indium gallium oxide (amorphous, 1 In per 2 Ga), O atom (bonded to 3 In and 1 Ga; 3.43 Å from the defect) at an O vacancy (charge 0; the missing O was bonded to 2 In and 1 Ga; nearest metals Ga at 1.6 Å, In at 1.9 Å, In at 2.4 Å, Ga at 3.0 Å and Ga at 3.4 Å) by DFT-r2SCAN (remark: such values missed their lab check; a learned potential made the glass; the sign means little, as η is near 1) => nuclear quadrupole coupling constant C_Q of ¹⁷O -2.25 MHz, electric field gradient asymmetry parameter 0.98
amorphous form of InGaZnO4, O atom (bonded to 2 In, 1 Ga and 1 Zn at 1.87 to 2.37 Å), pristine, quenched model 4 by HSE06 on r²SCAN geometries (remark: such values missed their lab check; a learned potential made the glass) => nuclear quadrupole coupling constant C_Q of ¹⁷O 2.54 MHz
amorphous mixed oxide of indium, gallium and zinc in the atomic proportions 2:1:2, O atom (bonded to 1 In, 1 Ga and 1 Zn; 3.72 Å from the defect) at interstitial H (charge +1; as a hydroxyl; nearest metals In at 2.5 Å, Zn at 2.7 Å, In at 2.8 Å, Ga at 2.9 Å and In at 3.1 Å) by DFT-r2SCAN (remark: such values missed their lab check; a learned potential made the glass) => nuclear quadrupole coupling constant C_Q of ¹⁷O 4.26 MHz, electric field gradient asymmetry parameter 0.62
amorphous mixed oxide of indium, gallium and zinc in the atomic proportions 3:1:2, O atom (bonded to 3 In; to 3 In and 1 Zn without the defect; 2.82 Å from the defect) at interstitial H (charge -1; as H on metal; nearest metals In at 1.8 Å, In at 2.1 Å, Zn at 2.6 Å, Ga at 3.1 Å and In at 3.2 Å) by LAK on r²SCAN geometries (remark: such values missed their lab check; a learned potential made the glass; usually not the lowest form at this charge) => nuclear quadrupole coupling constant C_Q of ¹⁷O 4.45 MHz
amorphous mixed oxide of indium, gallium and zinc in the atomic proportions 2:2:1, O atom (bonded to 1 In, 1 Ga and 1 Zn; 3.27 Å from the defect) at interstitial H (charge -1; as a hydroxyl; nearest metals Zn at 2.5 Å, In at 2.7 Å, Zn at 2.7 Å, In at 3.0 Å and Ga at 3.1 Å) by LAK on r²SCAN geometries (remark: such values missed their lab check; a learned potential made the glass; metals trap two of the electrons, and in HSE06 such forms are almost never as stable as charge +1) => nuclear quadrupole coupling constant C_Q of ¹⁷O 2.66 MHz
amorphous mixed oxide of indium, gallium and zinc in the atomic proportions 2:1:1, O atom (bonded to 1 In and 2 Ga; 3.64 Å from the defect) at an O vacancy holding one H (charge -1; as H on metal; the missing O was bonded to 1 In and 2 Ga; nearest metals Ga at 1.8 Å, In at 2.1 Å, Ga at 2.7 Å, In at 3.2 Å and Zn at 3.3 Å) by DFT-r2SCAN (remark: such values missed their lab check; a learned potential made the glass; it may ionize in a larger cell; metals trap two of the electrons, and in HSE06 such forms are almost never as stable as charge +1; includes a lasting rearrangement of the glass) => nuclear quadrupole coupling constant C_Q of ¹⁷O 4.48 MHz, electric field gradient asymmetry parameter 0.73
amorphous In-Ga-Zn oxide (In:Ga:Zn = 2:3:1), O atom (bonded to 2 In and 1 Zn; 3.56 Å from the defect) at interstitial H (charge -1; as H on metal; nearest metals In at 1.8 Å, Ga at 1.8 Å, Zn at 2.8 Å, Ga at 3.0 Å and In at 3.1 Å) by HSE06 on r²SCAN geometries (remark: such values missed their lab check; a learned potential made the glass; usually not the lowest form at this charge) => nuclear quadrupole coupling constant C_Q of ¹⁷O 3.42 MHz
indium gallium oxide (amorphous, 2 In per 1 Ga), O atom (bonded to 3 In and 1 Ga at 2.00 to 2.44 Å), pristine, quenched model 2 by LAK on r²SCAN geometries (remark: such values missed their lab check; a learned potential made the glass) => nuclear quadrupole coupling constant C_Q of ¹⁷O 2.98 MHz